Simulation summary

## Fe6Ge4Zr(0001) surface (R-3m, no. 166), film 19.7 angstroms in thickness
optB86b-vdW results
remark: not the ground state
net spin moment: 1.2 μ_B/atom

## AlSc2Si2 (P4/mbm, no. 127), neutral silicon vacancy defect, 30 atoms/cell
PBEsol results
DOS within ~0.4 eV of E_F: 0.449 states/eV per atom

## Pt3Pd2Zn4 (P-3m1), (11-20) surface, 8.5 Å film
r²SCAN+D3(BJ)-ATM results
WF: 4.9 eV

## WIr7 (Fm-3m), neutral W vacancy, 32-atom cell, Ir-rich
SevenNet-l3i5 (machine-learned potential) results
formation energy E_f: 0.5 eV

## ClI2Li2Tl (I-42m, no. 121)
LDA results
remark: doubtful
orientationally averaged effective hole mass (harmonic average): 1.203 m0

## BrCrSe (P3m1, no. 156)
rMS-RPBEl results
remark: doubtful
electron effective mass m*: 0.97 m0

## ZrSSe (P3m1), As substituting for Se (site 5 of 5), 1 in 15
r²SCAN+D3(BJ) results
a: 3.723 Å
cell length c: 29.92 Å
average of the 3 shortest interatomic distances from the doping site: 2.658 Å
change in average atomic volume: -0.705 %

## AuCaZn2(010) surface (Cmcm, no. 63), film 9.9 angstroms in thickness
BEEF-vdW results
remark: doubtful: it includes the strain energy of another functional's geometry
surface formation energy: 0.7 J/m²